Relaxed structures from a DFT study of F at the Σ3 (112)[1-10] symmetric tilt grain boundary in fcc Ir

They can include metastable forms and reference structures, such as a clean host or a free molecule. Learned potentials proposed many of the starting structures, and made any amorphous part.

A bicrystal and its third vector (FIr127), relaxed in r2SCAN:
128
Lattice="5.4376 6.6597 -0.0001 -5.4376 6.6597 -0.0001 -0.0001 -0.0004 25.5584" pbc="T T T"
Ir -0.68 1.605 0.538
Ir -3.401 8.265 0.539
Ir -0.68 8.265 0.539
Ir 2.036 8.265 0.538
Ir -4.757 6.095 1.378
Ir -2.04 6.102 1.381
Ir 0.676 6.095 1.378
Ir 3.397 6.098 1.373
Ir -0.683 3.861 2.009
Ir 2.037 3.861 2.005
Ir -0.68 10.521 2.005
Ir 2.039 10.521 2.009
Ir 0.678 1.665 2.838
Ir -2.04 8.322 2.837
Ir 0.679 8.324 2.838
Ir 3.397 8.317 2.84
Ir -3.404 6.099 3.71
Ir -0.677 6.099 3.71
Ir 2.04 6.096 3.696
Ir 4.754 6.096 3.696
Ir -2.041 3.876 4.391
Ir 0.679 3.878 4.389
Ir -2.041 10.54 4.397
Ir 0.677 10.538 4.389
Ir -0.683 1.666 5.218
Ir -3.4 8.332 5.211
Ir -0.682 8.332 5.211
Ir 2.039 8.326 5.217
Ir -4.756 6.111 6.029
Ir -2.041 6.123 6.042
Ir 0.675 6.111 6.029
Ir 3.397 6.112 6.048
Ir -0.681 3.882 6.744
Ir 2.043 3.883 6.744
Ir -0.687 10.542 6.744
Ir 2.037 10.541 6.744
Ir 0.676 1.663 7.561
Ir -2.041 8.328 7.569
Ir 0.679 8.323 7.561
Ir 3.397 8.312 7.582
Ir -3.407 6.112 8.381
Ir -0.675 6.112 8.381
Ir 2.048 6.104 8.415
Ir 4.746 6.104 8.415
Ir -2.041 3.892 9.082
Ir 0.695 3.909 9.088
Ir -2.041 10.581 9.102
Ir 0.66 10.569 9.088
Ir -0.67 1.676 9.908
Ir -3.399 8.322 9.922
Ir -0.684 8.322 9.922
Ir 2.026 8.336 9.908
Ir -4.747 6.126 10.759
Ir -2.041 6.119 10.768
Ir 0.664 6.126 10.759
Ir -0.684 3.882 11.409
Ir 2.025 3.862 11.4
Ir -0.67 10.522 11.4
Ir 2.039 10.542 11.409
F 3.395 6.361 11.646
Ir 0.678 1.716 12.224
Ir -2.041 8.381 12.226
Ir 0.676 8.376 12.224
Ir 3.396 8.385 12.201
Ir 3.396 5.011 13.319
Ir -2.041 5.059 13.321
Ir 0.688 5.061 13.302
Ir 0.667 11.72 13.302
Ir -3.401 7.223 14.152
Ir -0.681 7.223 14.152
Ir 2.038 7.233 14.164
Ir 4.754 7.233 14.164
Ir -2.041 2.804 14.771
Ir 0.674 2.799 14.772
Ir -2.041 9.475 14.771
Ir 0.681 9.459 14.772
Ir -3.4 5 15.616
Ir -0.683 5 15.616
Ir 2.03 4.994 15.624
Ir -0.676 11.654 15.624
Ir -4.757 7.222 16.478
Ir -2.041 7.223 16.472
Ir 0.675 7.222 16.478
Ir 3.396 7.221 16.479
Ir -0.683 2.783 17.162
Ir 2.037 2.78 17.166
Ir -0.682 9.44 17.166
Ir 2.038 9.442 17.162
Ir -2.041 4.989 17.993
Ir 0.68 4.992 17.99
Ir 3.396 4.991 17.992
Ir 0.676 11.651 17.99
Ir -3.401 7.208 18.81
Ir -0.682 7.208 18.81
Ir 2.036 7.208 18.813
Ir 4.757 7.208 18.813
Ir -2.041 2.782 19.518
Ir 0.678 2.782 19.518
Ir -2.041 9.441 19.518
Ir 0.678 9.442 19.518
Ir -3.399 4.998 20.341
Ir -0.683 4.998 20.341
Ir 2.037 4.998 20.343
Ir -0.682 11.658 20.343
Ir -4.759 7.208 21.167
Ir -2.041 7.208 21.166
Ir 0.678 7.208 21.167
Ir 3.397 7.209 21.166
Ir -0.681 2.765 21.857
Ir 2.037 2.766 21.857
Ir -0.681 9.426 21.857
Ir 2.037 9.425 21.856
Ir -2.041 4.993 22.718
Ir 0.677 4.992 22.717
Ir 3.397 4.992 22.717
Ir 0.679 11.652 22.717
Ir 2.038 7.19 23.549
Ir 4.756 7.19 23.549
Ir -3.399 7.19 23.551
Ir -0.682 7.19 23.551
Ir -2.041 2.767 24.183
Ir 0.679 2.767 24.181
Ir -2.041 9.426 24.182
Ir 0.678 9.427 24.181
Ir -3.4 4.933 25.019
Ir -0.681 4.933 25.019
Ir 2.038 4.934 25.018
Ir -0.681 11.593 25.018

A bicrystal and its third vector (FIr63), relaxed in r2SCAN:
64
Lattice="5.4376 0 0 2.7188 6.6597 0.0035 0 0.0135 25.547" pbc="T T T"
Ir 2.038 1.604 0.54
Ir 4.759 1.604 0.54
Ir 3.399 6.091 1.384
Ir 6.118 6.099 1.381
Ir 2.039 3.859 2.011
Ir 4.759 3.859 2.011
Ir 0.68 1.662 2.842
Ir 3.399 1.658 2.836
Ir 4.753 6.098 3.71
Ir 7.482 6.098 3.71
Ir 3.399 3.875 4.385
Ir 6.118 3.881 4.404
Ir 2.042 1.67 5.215
Ir 4.756 1.67 5.215
Ir 3.399 6.117 6.037
Ir 6.118 6.112 6.045
Ir 2.04 3.882 6.744
Ir 4.758 3.882 6.744
Ir 0.68 1.664 7.565
Ir 3.399 1.651 7.575
Ir 4.778 6.106 8.416
Ir 7.457 6.106 8.416
Ir 3.399 3.932 9.092
Ir 6.118 3.922 9.104
Ir 2.027 1.683 9.894
Ir 4.771 1.683 9.894
Ir 3.399 6.123 10.694
Ir 2.037 3.879 11.401
Ir 4.761 3.879 11.401
F 6.118 6.391 11.658
Ir 6.118 1.693 12.191
Ir 3.399 1.759 12.193
Ir 6.118 5.037 13.315
Ir 3.399 5.098 13.272
Ir 2.043 0.599 14.161
Ir 4.755 0.599 14.161
Ir 6.118 2.833 14.749
Ir 3.399 2.835 14.763
Ir 4.753 5.022 15.615
Ir 7.483 5.022 15.615
Ir 0.68 0.584 16.477
Ir 3.399 0.59 16.467
Ir 2.039 2.807 17.155
Ir 4.759 2.807 17.155
Ir 3.399 5.013 17.983
Ir 6.118 5.018 17.982
Ir 2.04 0.573 18.804
Ir 4.758 0.573 18.804
Ir 3.399 2.808 19.507
Ir 6.118 2.806 19.509
Ir 4.759 5.023 20.334
Ir 7.476 5.023 20.334
Ir 0.68 0.573 21.159
Ir 3.399 0.576 21.158
Ir 2.041 2.791 21.847
Ir 4.757 2.791 21.847
Ir 3.399 5.019 22.708
Ir 6.118 5.018 22.709
Ir 2.039 0.555 23.543
Ir 4.759 0.555 23.543
Ir 3.399 2.793 24.173
Ir 6.118 2.792 24.172
Ir 2.041 4.958 25.011
Ir 4.757 4.958 25.011

A bicrystal and its third vector (FIr31), relaxed in r2SCAN:
32
Lattice="2.7188 0 0 0 6.6597 -0.0031 0 -0.0119 25.5379" pbc="T T T"
Ir 2.037 1.61 0.541
Ir 0.678 6.103 1.388
Ir 2.038 3.866 2.01
Ir 0.678 1.668 2.837
Ir 2.037 6.102 3.723
Ir 0.678 3.881 4.394
Ir 2.037 1.678 5.205
Ir 0.678 6.122 6.044
Ir 2.037 3.89 6.748
Ir 0.678 1.659 7.569
Ir 2.037 6.11 8.401
Ir 0.678 3.947 9.112
Ir 2.037 1.707 9.846
Ir 2.037 3.815 11.429
F 0.68 6.294 11.584
Ir 0.677 1.681 12.147
Ir 0.677 5.005 13.303
Ir 2.037 0.565 14.15
Ir 0.677 2.791 14.74
Ir 2.036 4.977 15.626
Ir 0.677 0.539 16.466
Ir 2.036 2.761 17.145
Ir 0.677 4.969 17.979
Ir 2.036 0.529 18.796
Ir 0.677 2.762 19.5
Ir 2.036 4.977 20.329
Ir 0.677 0.529 21.151
Ir 2.037 2.745 21.84
Ir 0.677 4.975 22.705
Ir 2.036 0.509 23.536
Ir 0.677 2.747 24.163
Ir 2.037 4.909 25.007
